Computed values

ordered Al₀.₇₅In₀.₂₅Se₂ in Cm by r²SCAN+D3(BJ) (remark: doubtful: the cell and its end members may not have kept one structure) → excess enthalpy over a mechanical mixture of C2/m InSe₂ and C2/m AlSe₂ 18.87 meV/atom
ordered Al₀.₅In₀.₅Se₂ in C2/m by HSE06+D3(BJ) (remark: doubtful: it includes the strain energy of another functional's geometry) → excess enthalpy over a mechanical mixture of C2/m InSe₂ and C2/m AlSe₂ 22.22 meV/atom